* TaCoSi2 (space group P4/nmm, tetragonal): r²SCAN net spin moment 0.00 μB/atom
* Nb2VCrAs4 (space group P2/m, monoclinic), (11-2) face: r²SCAN surface energy σ 1.25 J m-2
* LiCa2Cu4FeO8 (space group P-4m2, tetragonal): r2SCAN+U net spin moment 0.00 μB/atom
* Ga2SiN3 (space group Pmc21, orthorhombic): r²SCAN net spin moment 0.00 μB/atom